DFT results

formula, space group, method, result
HgCd₂In₂Br₆, "P2/m, #10", r²SCAN+rVV10, electric field gradient V_zz at Cd 4.91 ×10²¹ V/m²; η of the EFG at Cd 0.62; electric field gradient V_zz at In -27.5 ×10²¹ V/m²; η of the EFG at In 0.06; In quadrupolar coupling constant C_Q (absolute value) 513 MHz; highest pure quadrupole resonance frequency of indium 85.4 MHz
Cu₆ScO₈I, "Fm-3m, #225", r2SCAN, Fermi-level density of states g(E_F) in the presence of SOC 0.22 per eV per atom
Ca₂MnIrO₆, "P2₁/m, #11", HSE06, calculated minimum direct band gap 1.25 eV
Ti5Sn3N, P63/mcm, r2SCAN, electric field gradient V_zz at Sn -17.6 ×10²¹ V/m²; η of the EFG at Sn 0.59; electric field gradient V_zz at N -1.13 ×10²¹ V/m²; η of the EFG at N 0.00; N quadrupolar coupling constant C_Q (absolute value) 0.561 MHz; highest pure quadrupole resonance frequency of nitrogen 0.421 MHz
MgZn₂Ga, "P4/mmm, #123", r2SCAN, ρλ along the worst axis 7.65 ×10⁻¹⁶ Ω m²
superfluorous phase B (Mg₁₀Si₃O₁₄F₄), -, r2SCAN, shear modulus μ 99.2 GPa; elastic modulus (E) 245 GPa; Poisson's ratio ν 0.23; density 3.44 g/cm³; inverse volume compressibility 153 GPa; A_U 0.01
YAg₂Ga, "P6₃/mmc, #194", r2SCAN, density of states at the Fermi energy 0.54 per eV per atom
Ir₂TaIn, "P4/mmm, #123", r2SCAN, average Bader volume of Ir 19.3 Å³; average Bader volume of Ta 12.3 Å³; average Bader volume of In 14.5 Å³